orthorhombic Zn2SnO4 (101) [spinel (111)] grown on rhombohedral MgCN2 (01-12) / r2SCAN+rVV10 with HSE06 band edges / valence band offset ΔEv (positive if lower in MgCN2) -1.03 eV / conduction band offset ΔEc (positive if lower in MgCN2) -3.24 eV